compound, system, functional, remark, oxygen-17 quadrupolar coupling C_Q [MHz]
reduced-density amorphous InGaZnO4 (ρ = 5.24 g cm⁻³), "O atom (bonded to 1 In, 1 Ga and 2 Zn; 2.67 Å from the defect) at interstitial H (charge +1; as a hydroxyl; nearest metals Ga at 2.4 Å, Zn at 2.4 Å, In at 3.1 Å, Ga at 3.3 Å and Ga at 3.3 Å)", LAK on r2SCAN geometries, such values missed their lab check; a learned potential made the glass, 2.70